Simulation summary

Formula & Space group & System & Theory & Remark & 200 K lattice thermal conductivity [W/(m K)] & 400 K lattice thermal conductivity [W/(m K)] & 600 K lattice thermal conductivity [W/(m K)] \\
\hline
zinc-blende SiC & - & substitutional Ti on the C site, defect charge +2, off-center Ti resembling an interstitial next to a vacancy, scattering by free carriers excluded, 1e20 defects per cm³ & r2SCAN + T-matrix and Boltzmann transport & this method missed its lab check on dopants that give free carriers; the defect's scattering is probably a little low; may not be converged in the phonon mesh & 281 & 152 & 110 \\
zinc-blende BP & F-43m & interstitial Li, charge +1, no free-carrier scattering, 1e20 defects/cm³ & PBEsol (partly with r2SCAN force constants) + T-matrix and Boltzmann transport & the same calculation in r2SCAN missed its lab check on dopants that give free carriers & 664 & 267 & 170 \\
wurtzite AlN & P63mc & interstitial Fe, neutral, 2 unpaired electrons, 1e20 defects/cm³, averaged over directions & HSE06 (partly with r2SCAN force constants) + T-matrix and Boltzmann transport & the same calculation in r2SCAN missed its lab check; leaves out scattering by the defect's spin or reorientation & 209 & 112 & 79.7 \\